Calculations on a (110)-oriented tetragonal La5Ca surface (space group P4/mmm) (10.3 Å thick) with r²SCAN+SOC yield an electron work function of 2.75 eV.
With SG4, we obtain for a (11-20)-oriented trigonal Mo4W3Ta2 surface (space group P-3m1) (8.9 Å thick) an electron work function of 4.56 eV.